BAs (F-43m) with 3.12% of the As atoms replaced by Te (1.1×10²¹ cm⁻³), periodic array of neutral dopants, at the undoped r2SCAN lattice, no spin-orbit coupling | TASK on r2SCAN geometries (remark: not checked against measurements) | Fermi level above the conduction band edge (undoped host with as many electrons in rigid bands) 0.313 eV | density of states at the Fermi level (undoped host with as many electrons in rigid bands) 6.2e+21 per eV per cm³
clean Ir(111), ordered monolayer of the alkyne C10H18 (R-C≡CH → RCC* + ½ H2, R = octyl), 3.93 molecules per nm², 1 per cell | BEEF-vdW on rev-vdW-DF2 geometries (remark: this kind of calculation missed its lab check; such changes were mostly too negative) | change in work function on coating -1.74 eV
4H-SiC (P63mc), C on Si's site next to Cl on C's site, 4H polytype, charge +2, spin 1/2, on the hexagonal site of Si and the quasi-cubic site of C, about Cs symmetry, nucleus: Si with 4 C at 1.87 to 1.91 Å, 2.61 Å from the atom with the most spin, mean of 2 alike | r2SCAN on HSE06 geometries | net spin on the atom (in its Voronoi cell) 0.035 electrons
chlorine diffusion from below toward the Rh(110) surface, 1.6 Cl atoms/nm², from its most stable site 2.15 to 4.3 Å deep to that on the surface | rev-vdW-DF2 (remark: not checked against measurements; metastable, as a structure with a displaced host atom lies over 1 eV lower; a lower route may have been missed) | overall barrier (without zero-point energy) 0.25 eV | zero-point correction to the barrier -0.03 eV | rate prefactor (300 °C) 8e+12 s⁻¹
tetragonal TaAl3 (tantalum trialuminide) (I4/mmm), D022 structure, in uniaxial strain normal to (001), lateral lattice held | r²SCAN (remark: past the first instability in r2SCAN) | distance between the Ta-Al neighbours that the load stretches most (at 18% tensile strain) 3.155 Å | distance between the Ta-Al neighbours that the load stretches most (at 21% tensile strain) 3.206 Å | distance between the Ta-Al neighbours that the load stretches most (at 24% tensile strain) 3.257 Å | distance between the Ta-Al neighbours that the load stretches most (at 27% tensile strain) 3.309 Å | distance between the Ta-Al neighbours that the load stretches most (at 30% tensile strain) 3.361 Å
amorphous gallium zinc oxide with an atomic Ga:Zn ratio of 1:5, O atom (neighbours Zn at 1.95 Å (which has 4 O), Zn at 1.96 Å (4 O), Zn at 2.00 Å (4 O), Ga at 2.11 Å (5 O)), defect-free, quenched sample 3, 1 eV broadening, energy scale calibrated to ZnO's measured peak | r2SCAN with a full core hole (remark: not checked against measurements; a learned potential made the glass) | peak cross-section of the O K-edge absorption (1st of 2 peaks) 1.22 Mb | peak cross-section of the O K-edge absorption (2nd of 2 peaks) 0.51 Mb
m-hafnium(IV) oxide, Mg–Y complex (Mg_Hf–Y_Hf), charge 0, spin 1/2, about C1 symmetry, nucleus: O with 1 O at 1.32 Å, 1 Hf at 2.26 Å and 1 Y at 2.39 Å, 1.32 Å from the atom with the most spin | DD-PBE0 on HSE06 geometries | isotropic ¹⁷O hyperfine coupling a -38.6 MHz | axial ¹⁷O hyperfine coupling b (A∥ = a + 2b) -72.8 MHz | net spin on the atom (in its Voronoi cell) 0.402 electrons
alpha-aluminum(III) oxide (R-3c), N–Si complex (N_O–Si_Al), charge -1, spin 1/2, about C1 symmetry, nucleus: O with 3 Al at 1.77 to 1.89 Å, 2.49 Å from the atom with the most spin | HSE (remark: this charge is never the stable one) | isotropic ¹⁷O hyperfine coupling a -101 MHz | axial ¹⁷O hyperfine coupling b (A∥ = a + 2b) -12.7 MHz | quadrupole coupling eQVzz/h of ¹⁷O 3.04 MHz | field-gradient asymmetry η 0.65 | net spin on the atom (in its Voronoi cell) 0.099 electrons | net s spin on the atom (in its PAW sphere) 0.011 electrons